At the r2SCAN+U+rVV10 level, CrWF₇ [P1̄, no. 2] (remark: the magnetic order is undecided) shows a largest atomic moment of 2.45 μB, a magnetisation of 0.41 T and a lead of parallel spins over the best other order of -2 meV per magnetic atom.
According to DFT-HSE06, molybdenite (MoS₂) [P6₃/mmc, no. 194] has a calculated least direct gap of 2.08 eV and a calculated band gap with spin-orbit coupling of 1.46 eV.
At the DFT-r2SCAN level, ZnBeWMoN4 [P3m1] shows a magnetic moment of 0.00 μB per atom.
At the DFT-r2SCAN level, Pd₃H₂ [P3̄m1, no. 164] shows a formation energy of -0.06 eV per atom.